Simulation summary

With PBEsol ΔSCF on r2SCAN+rVV10 geometries, we obtain for a surface O atom (bonded to Ti, and to Hf of the adsorbate; 0.2 Å below the adsorbate-free surface's top heavy atom) beside the adsorbed product of the step O-H* + HfCl4 → O-HfCl3* + HCl on TiO2(001) (anatase, hydroxylated, terminal OH at 4.7 nm⁻²) (adsorbed at an areal density of 0.78/nm²) (remark: its lab check passed, but had no case like this; the real surface's full reconstruction is left out; the product may have lower forms) an O 1s core ionization energy (relative to the vacuum level of the surface with no adsorbate, calibrated using one experimental peak) of 535.73 eV and a ΔBE(O 1s) vs. the substrate peak of 0.05 eV.
Calculations on the reaction Hf(OtBu)4 → HfC16H36O4(H)* (in which the surface's O-H bond parts, with what it took from the surface in brackets; Hf(OtBu)4 = tetrakis(tert-butoxo)hafnium) on amorphous MoO3 surface bearing 4.1 OH groups per square nanometer, a model of the native oxide on Mo metal (surface cell area 1.46 nm²) with r2SCAN+rVV10 (remark: not checked against measurements; one patch of a glass that a learned potential made) yield a reaction energy from the separated reactants to the adsorbed products, with the surface annealed of -2.27 eV.
With r2SCAN+rVV10, we obtain for a free-standing (110) film of 6 cation layers cut from rock salt (Fm-3m) AlN (bare) (remark: not checked against measurements) a surface energy per unit area (mean of both faces) of 3.79 J m⁻², a relative energy (bulk P63mc wurtzite taken as zero) of 1193.5 meV per cation, an energy of the crystal that it was cut from relative to the bulk wurtzite (P63mc) phase of 289.1 meV per cation and an absolute vacuum-level difference between the two surfaces of 0.01 eV.
With RPBE on r2SCAN geometries, we obtain for Os_Au at the unstable stacking fault along the 1/6[11-2] slip path on (111) in Au (Fm-3m) (remark: not checked against measurements; this method finds another magnetic state) a segregation energy at the site closest to the fault plane (negative = bound) of 0.145 eV and a segregation energy at the lowest-energy site near the fault (negative = bound) of 0.010 eV.
Calculations on the dissociation of adsorbed AlH(CH3)2 into adsorbed AlH(CH3) and CH3 on Cu-precovered, Al-terminated θ-CuAl2(001) (21.9 Cu/nm²) (supercell area of 1.46 nm²) with RPBE//rev-vdW-DF2 (remark: the surface itself rearranges; the layer rearranges into a lower form than its reference; it may split as it lands; the layer has a lower arrangement that the search missed; counts from the reactant's rearranged layer; the top may be too high, as its layer is in a higher form than the reactant's; the layer is metastable) yield an energy barrier for the surface reaction from the adsorbed initial state of 1.13 eV.
Calculations on the reaction O-H* + MoCl5 → O-MoCl4* + HCl (first ligand exchange) on SiO2(101) surface (α-cristobalite) bearing 4.9 OH/nm² as single silanols (1.63 nm² supercell) with transition-state theory on r2SCAN+rVV10 (remark: this method missed its lab check on barriers) yield a log10 of the reaction rate per free site in s⁻¹ from the gas at 1 Torr and 100 °C of 4.4, a log10 of the reaction rate per free site in s⁻¹ from the gas at 1 Torr and 200 °C of 3.2, a log10 of the reaction rate per free site in s⁻¹ from the gas at 1 Torr and 300 °C of 2.5, a log10 of the reaction rate per free site in s⁻¹ from the gas at 1 Torr and 400 °C of 2.0, a common logarithm of the rate constant in s⁻¹ for the adsorbed reactant to cross the barrier at 100 °C of 5.4 and a common logarithm of the rate constant in s⁻¹ for the adsorbed reactant to cross the barrier at 200 °C of 6.7.
Calculations on the gas-phase reaction MoO2I2 → MoO2I + I with rev-vdW-DF2//PBE0-D3(BJ) (remark: not checked against measurements) yield an enthalpy change for the reaction at 298 K of 298.9 kJ/mol.
With transition-state theory on r2SCAN+rVV10, we obtain for aniline adsorbed on TiN(111):NH (one NH in each N site of the next layer to grow) (cell footprint 0.93 nm², gas pressure set to 10 Pa) (remark: not checked against measurements) a log10 of the fractional coverage of physisorbed or chemisorbed intact molecules in equilibrium with the gas at 250 °C, not counting reactions of -7.3.